| formula | symmetry | system | theory | result |
|---|---|---|---|---|
| hexagonal Zr2Ti3Al | P-62c, #190 | neutral Al antisite on the Zr site, 36-atom cell, μi = μi(pure element) | PBEsol | defect formation energy -0.15 eV |
| tetragonal ZrCuGe2 | P4/nmm, #129 | substitutional Si on the Ge site (4-fold site), 1 out of 16 | LDA | density of states within about 0.4 eV of the Fermi level 0.387 states/eV per atom |